| compound | space group | system | method | remark | WF [eV] |
|---|---|---|---|---|---|
| Se4 Ti5 (001) surface | I4/m | 5.1 Å thin film | PBEsol | - | 3.68 |
| La5 P4 S1 (001) surface | I4/mmm | 14.9 Å thin film | r2SCAN | - | 3.17 |
| C2 Hf1 N3 Ti4 (001) surface | C2/m | 19.3 Å thin film | r2SCAN | - | 3.72 |
| Ge2 Mg1 Sr1 Zn2 (112̄0) surface | P3̄m1 | 6.4 Å thin film | HSE12s | - | 4.08 |
| Ag1 Au2 Zn1 (110) surface | P4/mmm | 6.3 Å thin film | HSE06 | - | 4.43 |
| orthorhombic NiGe | Pnma | (001) surface, 11.5 Å film | PBEsol | - | 4.47 |
| In1 Sb1 Te2 (101̄0) surface | R3̄m | 5.1 Å thin film | HSE06 | doubtful | 4.44 |
| SrMg2Rh | R3m | (11-20) surface, 6.9 Å film | HSE06 | - | 3.10 |
| Ba1 Ge3 Rh1 (100) surface | I4mm | 6.8 Å thin film | PBEsol | - | 3.62 |
| Ca1 Co4 Ge4 La1 (101) surface | P4/mmm | 3.7 Å thin film | r2SCAN+rVV10 | - | 4.69 |
| Ta2Co2Al | P4/mbm | (100) surface, 10.2 Å film | OFR2 | - | 4.14 |
| Hf1 Pt7 (100) surface | I4/mmm | 9.9 Å thin film | vdW-DF3-opt2 | - | 5.44 |
| Cd1 Ge1 Li2 (110) surface | Fm3̄m | 4.5 Å thin film | LDA | - | 3.69 |
| Pd3 Ta1 (101̄0) surface | P6₃/mmc | 14.2 Å thin film | HSE03 | - | 4.76 |
| Au3 Cu1 Ni2 Sn6 (112̄0) surface | P3̄1m | 3.6 Å thin film | vdW-DF-cx | - | 4.60 |
| Co4 Fe5 Ge1 (100) surface | C2/m | 17.2 Å thin film | r2SCAN | - | 4.29 |
| Al5 Ni3 Pt2 (101) surface | P4/mmm | 11.6 Å thin film | r2SCAN | - | 4.34 |
| Ga2 Nb1 Ta2 (100) surface | P4/mbm | 13.7 Å thin film | r2SCAN | - | 4.38 |
| YCoSn | Pnma | (100) surface, 7.2 Å film | HISS+SOC | doubtful: this k-mesh is coarse for a metal | 4.32 |
| SrMgPd | Pnma | (100) surface, 7.5 Å film | r2SCAN+D3(BJ)-ATM | - | 3.58 |
| Cu1 Mg3 Y2 (101̄0) surface | P6₃/mmc | 10.2 Å thin film | PBEsol | - | 3.37 |
| B1 Ni6 Sc2 (111) surface | Fm3̄m | 17.3 Å thin film | LDA | - | 4.68 |
| MoCo3 | Pmmn | (100) surface, 8.0 Å film | MS0 | doubtful | 4.83 |
| Ag1 Ca2 | - | film with its surfaces parallel to the (101̄0) planes, ~7 Å thick, outermost Ca replaced by Sr | r2SCAN | - | 2.48 |